Calculated properties

formula & symmetry & functional & minimum optical phonon frequency ω_min at the Γ point (imaginary modes negative) [1/cm] \\
\hline
orthorhombic chromium(III) tantalate & Cmmm, no. 65 & PET-OMat-S (machine-learned potential) & 43.17 \\
monoclinic TaReS4 & Pm, no. 6 & PBE+D3(BJ) & 131.5 \\
orthorhombic CdSn3O4 & Amm2, no. 38 & DFT (LDA) & 71.59 \\
orthorhombic FePtNi2 & Pmmm, no. 47 & EAM (force field) & 71.19 \\
trigonal Sn3Ge2Si & P3m1, no. 156 & DFT-PBEsol & 33.63 \\
orthorhombic TiSnS4 & Imma, no. 74 & PET-OMat-S+D3(BJ) (machine-learned potential) & -119.0 \\
trigonal zinc silicon nitride & P3m1, no. 156 & DFT-PBE & 164.1 \\
tetragonal TiWAgCu2 & I4mm, no. 107 & PET-OMat-S (machine-learned potential) & 84.61 \\
In2CS & R3m & MACE-MPA-0 (machine-learned potential) & 49.56 \\
FeCo2Pt & C2/m & DFT (LDA) & 115.9 \\
trigonal FeCoNi & P3m1, no. 156 & EAM (force field) & 101.2 \\
monoclinic Al5PAs4 & Cm, no. 8 & PET-MAD-S 1.6 (machine-learned potential) & 90.11 \\
orthorhombic Zr3TiN2 & Amm2, no. 38 & DFT-PBE & 56.90 \\
tetragonal IrRh2Sn & I4/mmm, no. 139 & PET-MAD-S 1.6 (machine-learned potential) & 113.5 \\
Al2AsSb & R3m & PET-OMat-S+D3(BJ) (machine-learned potential) & 52.00 \\
hexagonal MoSiC2 & P63mc, no. 186 & DFT-PBEsol & 75.28 \\